{"formula": "low-density a-InGaZnO4 (ρ = 5.53 g/cm³)", "case": "Zn atom (bonded to 3 O; 3.27 Å from the defect) at an O vacancy (charge 0; the missing O was bonded to 1 Ga and 3 Zn; nearest metals Zn at 1.7 Å, Ga at 1.8 Å, Zn at 2.2 Å, Zn at 3.3 Å and Zn at 3.5 Å)", "xc": "r²SCAN", "remark": "such values missed their lab check; a learned potential made the glass", "zinc-67 quadrupolar coupling C_Q [MHz]": 49.8, "EFG tensor asymmetry": 0.56}